DFT results

The reaction TaCl5 → TaCl4* + Cl* at a full inhibitor layer of (dimethylamino)trimethylsilane (bound by SiMe3(NMe2) → SiC5H14N* + ½ H2; 1.9 per nm²), less one molecule per cell, on bare Ru(0001) (1.57 nm² cell) was studied in r2SCAN+rVV10 (remark: an unconfirmed saddle), where its Bader charge of the reacting Ru atom at the transition state equals 0.10 e, its Bader charge of the reacting Ta atom at the transition state equals 1.99 e and its Bader charge of the reacting Cl atom at the transition state equals -0.56 e.